Simulation summary

1. Pt2HfO6 (P-31m): r2SCAN average Bader charge of Pt 1.68 e, average Bader charge of Hf 2.76 e, average Bader charge of O -1.02 e
2. La3Cu3Ga8 (Immm): r2SCAN average Bader charge of La 1.37 e, average Bader charge of Cu -0.28 e, average Bader charge of Ga -0.41 e
3. TlSr2AtO6 (R3): r2SCAN average Bader charge of Tl 1.60 e, average Bader charge of Sr 1.64 e, average Bader charge of At 2.73 e, average Bader charge of O -1.27 e
4. SrCa4Cu2N4 (P4/ncc): r2SCAN average Bader charge of Sr 1.45 e, average Bader charge of Ca 1.42 e, average Bader charge of Cu 0.03 e, average Bader charge of N -1.79 e
5. PtCu9Au2 (P4/mmm): r2SCAN average Bader charge of Pt -0.70 e, average Bader charge of Cu 0.21 e, average Bader charge of Au -0.57 e
6. CePdGa3 (Cmcm): r2SCAN average Bader charge of Ce 1.50 e, average Bader charge of Pd -0.93 e, average Bader charge of Ga -0.19 e
7. La4Pd12As (Im-3m): r2SCAN average Bader charge of La 1.55 e, average Bader charge of Pd -0.50 e, average Bader charge of As -0.24 e
8. AlSe (C2/m): r2SCAN+rVV10 average Bader charge of Se -1.50 e
9. V9O22 (P1): r2SCAN+U average Bader charge of V 2.31 e, average Bader charge of O -0.95 e
10. Rb2PbTh2Te6 (C2/m): r2SCAN+rVV10 average Bader charge of Rb 0.80 e, average Bader charge of Pb 0.80 e, average Bader charge of Th 2.06 e, average Bader charge of Te -1.09 e
11. TaW3 (Fm-3m): r2SCAN average Bader charge of Ta 0.77 e, average Bader charge of W -0.26 e
12. NaSrCuS2 (P2/c): r2SCAN average Bader charge of Na 0.84 e, average Bader charge of Sr 1.56 e, average Bader charge of Cu 0.22 e, average Bader charge of S -1.31 e
13. MgHfF6 (Fm-3m): r2SCAN average Bader charge of Mg 1.81 e, average Bader charge of Hf 2.95 e, average Bader charge of F -0.79 e
14. YbTcSi2O7 (C2): r2SCAN average Bader charge of Yb 1.98 e, average Bader charge of Tc 2.01 e, average Bader charge of Si 3.32 e, average Bader charge of O -1.52 e
15. Ti2Te (C2/m): r2SCAN average Bader charge of Ti 0.61 e, average Bader charge of Te -1.22 e
16. (BrF4)(AsF6) (P-1): r2SCAN+rVV10 average Bader charge of As 3.25 e, average Bader charge of Br 2.61 e, average Bader charge of F -0.59 e
17. MgZnO2 (Pna21): r2SCAN average Bader charge of Mg 1.73 e, average Bader charge of Zn 1.26 e, average Bader charge of O -1.50 e
18. Pt2Ge3 (Pnma): r2SCAN average Bader charge of Pt -0.78 e, average Bader charge of Ge 0.52 e
19. Mg5Zn2Al (P63/mmc): r2SCAN average Bader charge of Mg 1.40 e, average Bader charge of Zn -2.53 e, average Bader charge of Al -1.93 e
20. Lu6CoBr10 (P-1): r2SCAN+rVV10 average Bader charge of Lu 1.70 e, average Bader charge of Co -2.81 e, average Bader charge of Br -0.74 e
21. Nb2RhCu (P4/mmm): r2SCAN average Bader charge of Nb 0.83 e, average Bader charge of Rh -1.13 e, average Bader charge of Cu -0.53 e
22. Sr2ZrIr4Ge3 (P-4m2): r2SCAN average Bader charge of Sr 1.39 e, average Bader charge of Zr 1.60 e, average Bader charge of Ir -1.19 e, average Bader charge of Ge 0.13 e
23. Ba2CuP2 (C2/m): r2SCAN+rVV10 average Bader charge of Ba 1.26 e, average Bader charge of Cu 0.00 e, average Bader charge of P -1.26 e
24. BeGaAlSe4 (I-4): r2SCAN average Bader charge of Be 1.63 e, average Bader charge of Ga 1.10 e, average Bader charge of Al 2.22 e, average Bader charge of Se -1.24 e
25. Sc4Mg5 (I4/mmm): r2SCAN average Bader charge of Sc 0.66 e, average Bader charge of Mg -0.37 e
26. HfPN3 (C2/c): r2SCAN average Bader charge of Hf 2.53 e, average Bader charge of P 3.58 e, average Bader charge of N -2.04 e
27. TlRuBrCl6 (P1): r2SCAN+rVV10 average Bader charge of Tl 0.79 e, average Bader charge of Ru 1.41 e, average Bader charge of Br 0.15 e, average Bader charge of Cl -0.39 e
28. Tb3NTe3 (P21/c): r2SCAN+rVV10 average Bader charge of Tb 1.82 e, average Bader charge of N -1.78 e, average Bader charge of Te -1.23 e
29. LuMnF7 (P21/m): r2SCAN+U average Bader charge of Lu 2.43 e, average Bader charge of Mn 2.32 e, average Bader charge of F -0.68 e
30. Sc8As3SeS4 (R-3m): r2SCAN average Bader charge of Sc 1.65 e, average Bader charge of As -1.79 e, average Bader charge of Se -1.44 e, average Bader charge of S -1.59 e
31. Mn5GeB2 (I4/mcm): r2SCAN average Bader charge of Mn 0.53 e, average Bader charge of Ge -0.85 e, average Bader charge of B -0.89 e
32. W3Se2S4 (P-6m2): r2SCAN+rVV10 average Bader charge of W 1.36 e, average Bader charge of Se -0.56 e, average Bader charge of S -0.74 e